Compound  Case  Functional  Shortest nonbonded H···Ru distance between adsorbate H and surface Ru [Å]
SiMe3(OMe) adsorbed on Ru(0001), with a full layer of H in fcc hollows  coverage 0.99 per nm², intact  r2SCAN+rVV10  3.00